Calculations on cubic ScPd3(100)/perovskite praseodymium scandate (101), coincidence cell 3 with r2SCAN+rVV10 (remark: this method failed a lab check: work of separation) yield an interface separation energy of 2.40 J/m^2.
Calculations on hexagonal palladium silicide (0001)/fcc copper(111) with r2SCAN+rVV10 yield an interface separation energy of 2.91 J/m^2, a d_min (film–substrate) of 2.48 Å and a contact potential difference of -0.427 eV.
Calculations on Cmce Ga(111) on R3m KNO3(11-20) with r2SCAN+rVV10 (remark: this method failed a lab check: work of separation) yield an interface separation energy of 0.333 J/m^2.
With r2SCAN+rVV10, we obtain for tetragonal BaCu2O2(001)/fluorite calcium fluoride (110), coincidence cell 2 an interface separation energy of 0.944 J/m^2, a d_min (film–substrate) of 2.25 Å and a dipole potential step across the interface of 0.275 eV.
With r2SCAN+rVV10, we obtain for rhombohedral rubidium iodate (11-20)/hexagonal tungsten diselenide (0001) an interface separation energy of 0.256 J/m^2, a d_min (film–substrate) of 2.98 Å and a dipole potential step across the interface of 0.0939 eV.
With r2SCAN+rVV10, we obtain for F-43m CdTe(110) on F-43m CdS(110) an interface separation energy of 0.295 J/m^2, a d_min (film–substrate) of 2.56 Å and a dipole potential step across the interface of -0.342 eV.
Calculations on hexagonal Mo2GaC(0001)/cubic SiGe(110) with r2SCAN+rVV10 (remark: this method failed a lab check: work of separation) yield an interface separation energy of 4.13 J/m^2.
With r2SCAN+rVV10, we obtain for tetragonal pentatantalum trisilicide (101)/tetragonal pentatungsten trisilicide (101) an interface separation energy of 5.98 J/m^2, a d_min (film–substrate) of 2.52 Å and a contact potential difference of -0.695 eV.
Calculations on bcc lithium(111)/hexagonal YGa2(11-20), coincidence cell 4 with r2SCAN+rVV10 yield an interface separation energy of 1.82 J/m^2, a d_min (film–substrate) of 2.55 Å and a contact potential difference of -1.40 eV.
Calculations on Pm-3m LuMg(111) on P4/mmm CoPt(101) with r2SCAN+rVV10 yield an interface separation energy of 4.07 J/m^2, a d_min (film–substrate) of 2.63 Å and a contact potential difference of -2.10 eV.
With r2SCAN+rVV10, we obtain for hafnium oxide (001) [Pbca]/PbFCl-type barium hydride bromide (001) an interface separation energy of 0.763 J/m^2, a d_min (film–substrate) of 2.77 Å and a dipole potential step across the interface of 0.573 eV.
With r2SCAN+rVV10, we obtain for hexagonal sodium peroxide (10-10)/orthorhombic germanium selenide (001) an interface separation energy of 0.631 J/m^2, a d_min (film–substrate) of 1.96 Å and a dipole potential step across the interface of -1.64 eV.